| Crystal | Case | Theory | Remark | Result |
|---|---|---|---|---|
| niobium triselenide (001) on top of rhombohedral barium titanate (11-20) | - | r2SCAN+rVV10 with HSE06 band edges | this method failed a lab check: a barrier's change between two metals on one substrate | electron barrier 0.85 eV; hole barrier 2.82 eV |
| β-Al0.5Ga1.5O3/β-Al0.5In0.25Ga1.25O3 on β-Ga2O3(010) | - | a dielectric-dependent hybrid with spin–orbit coupling | - | electron barrier from the first layer into the second -0.234 eV; theoretical first layer's gap 5.440 eV; theoretical second layer's gap 5.172 eV |
| Pt<sub>3</sub>Pb contact to Ga<sub>2</sub>AsP(001) | - | r²SCAN | - | interface energy -0.25 J/m² |
| HfRh3 on Si(111) | - | r²SCAN | - | interface energy -1.15 J/m² |
| a-Ti<sub>0.6</sub>Ga<sub>0.4</sub>O<sub>1.8</sub>/4H-SiC | - | r2SCAN with hybrid band edges | a learned potential made the glass | hole barrier 2.063 eV |
| iridium oxide (100)/silica(101) [I-42d] stack | - | r2SCAN+rVV10 | - | shortest distance across 1.63 Å |
| CoGa3 on Ge(001) | - | r²SCAN | - | interface energy 0.82 J/m² |
| lutetium niobate (010)/disilicon dinitride oxide (110) heterostructure | - | r2SCAN+rVV10 with HSE06 band edges | - | valence offset (film less substrate) -1.93 eV; conduction offset (film less substrate) -3.38 eV |
| sodium hydride (100)/beryllium sulfide (110) stack | - | r2SCAN+rVV10 | - | work of separation 0.65 J/m²; shortest distance across 1.43 Å; interface dipole -2.25 eV |
| copper aluminum ditelluride (110)/copper gallium telluride (110) heterostructure | - | r2SCAN+rVV10 | this method missed its lab check | conduction offset (film less substrate) 0.73 eV |
| cubic germanium telluride (100)/gallium phosphide (110) heterostructure | - | r2SCAN+rVV10 with HSE06 band edges | - | valence offset (film less substrate) 1.06 eV; conduction offset (film less substrate) -0.87 eV |
| a-Zr<sub>0.6</sub>Al<sub>0.4</sub>O<sub>1.8</sub>/silicon | - | r²SCAN | a learned potential made the glass; this method failed its lab check | insulator density 4.509 g/cm³; insulator's optical permittivity 3.832 |
| zirconium dodecaboride (100)/Cs<sub>2</sub>Se<sub>3</sub>(010) stack | - | r2SCAN+rVV10 | - | shortest distance across 2.09 Å; interface dipole 2.05 eV |
| largely disordered ScV on amorphous HfO2 with 2 O/nm² between them | - | r2SCAN with HSE06 band edges | a learned potential made the glass; doubtful | hole barrier 4.562 eV |
| ZrVSi contact to silicon(100) | - | r²SCAN | - | interface energy 0.35 J/m² |
| zinc pyrovanadate (110)/BaMg<sub>2</sub>Sb<sub>2</sub>(0001) stack | - | r2SCAN+rVV10 | - | work of separation 0.92 J/m²; shortest distance across 2.00 Å; interface dipole 1.30 eV |
| bismuth occupying the phosphorus site at the boundary between the In<sub>0.5</sub>Al<sub>0.5</sub>P layer and the underlying In<sub>0.5</sub>Ga<sub>0.5</sub>P(001) | 1.55×10¹⁴ per cm² | HSE | - | energy relative to the main interface site (in place of P, in the interior of In0.5Ga0.5P) 0.00 eV; energy relative to the main interface site (in place of P, in the third atomic layer of In0.5Ga0.5P) 0.00 eV; energy relative to the main interface site (in place of P, in the first atomic layer of In0.5Ga0.5P) 0.10 eV; energy relative to the main interface site (in place of P, in the interior of In0.5Al0.5P) 0.19 eV |
| NiSi<sub>2</sub>(111) contact to Si(111) in the type-A epitaxial orientation, with gallium substituted for silicon at the interface | 0.49×10¹⁴ per cm² | r²SCAN | an idealized interface; this method failed its lab check | segregation energy (from the interior of Si) -0.65 eV; segregation energy (from the interior of NiSi2) 0.42 eV; shift of the electron barrier (doped less clean) 0.02 eV |
| silicon diselenide (010)/tristrontium silicate (101) stack | - | r2SCAN+rVV10 | - | work of separation 0.36 J/m²; shortest distance across 2.25 Å; interface dipole 0.44 eV |
| Ga incorporated on Ge or Si sites at the boundary between the Si<sub>0.75</sub>Ge<sub>0.25</sub> layer and the underlying Si(001) | 0.84×10¹⁴ per cm² | r²SCAN | the alloy is an ordered stand-in | segregation energy (from the interior of Si) -0.11 eV; segregation energy (from the interior of Si0.75Ge0.25) 0.05 eV |
| interface of Al<sub>x</sub>Ga<sub>1−x</sub>N (x = 0.9375) with In<sub>x</sub>Al<sub>1−x</sub>N (x = 0.1875) grown on GaN(0001) | - | HSE06 with spin–orbit coupling | - | electron barrier from the first layer into the second -0.965 eV; theoretical first layer's gap 4.930 eV; theoretical second layer's gap 3.668 eV |
| HgIn(01-12) on top of potassium hexachloroplatinate (100) | - | r2SCAN+rVV10 with HSE06 band edges | this method failed a lab check: a barrier's change between two metals on one substrate | electron barrier 0.57 eV; hole barrier 2.35 eV |
| W3Hf on amorphous SiO2 | - | r²SCAN | a learned potential made the glass | effective work function 3.937 eV; work function of the parted electrode 3.758 eV; unrelaxed work of separation 2.555 J/m² |
| Pnma PtSi(100) on F-43m AlP(110) | - | r2SCAN+rVV10 | this method failed a lab check: work of separation | work of separation 1.51 J/m² |
| Nb<sub>3</sub>Sb contact to AlGaN<sub>2</sub>(0001) | - | r2SCAN with HSE06 band edges | this method failed its lab check | electron barrier 1.58 eV; hole barrier 2.60 eV |
| palladium(111) on a copper aluminum oxide (01−12) substrate | - | r2SCAN+rVV10 with HSE06 band edges | - | electron barrier 2.09 eV |
| Nb<sub>3</sub>Ir/a-SiO<sub>2</sub> gate stack | - | r²SCAN | a learned potential made the glass | effective work function 4.038 eV; work function of the parted electrode 3.883 eV |
| interface of InAs<sub>1−x</sub>Sb<sub>x</sub> (x = 0.1875) with In<sub>0.5</sub>Ga<sub>0.5</sub>As<sub>0.9375</sub>Sb<sub>0.0625</sub> grown on GaSb(001) | - | HSE06 with spin–orbit coupling | - | electron barrier from the first layer into the second 0.038 eV; hole barrier from the first layer into the second -0.008 eV; theoretical first layer's gap 0.111 eV; theoretical second layer's gap 0.141 eV |
| La<sub>2</sub>Ni<sub>3</sub> contact to zinc sulfide (110) | - | r²SCAN | - | interface energy -2.16 J/m² |
| V<sub>3</sub>Ge(100)/AuSn<sub>4</sub>(010) stack | - | r2SCAN+rVV10 | - | work of separation 2.43 J/m²; shortest distance across 2.69 Å; contact potential -0.70 eV |
| Ru(0001) on PbWO4(001) (scheelite structure) | - | r2SCAN+rVV10 | this method failed a lab check: a work of adhesion's change between two substrates | work of separation 1.10 J/m²; work of adhesion (at most twice the metal's surface energy) 1.10 J/m²; contact angle 131 degrees |
| Y<sub>3</sub>Au<sub>2</sub> contact to c-BN(110) | - | r²SCAN | - | interface energy 2.55 J/m² |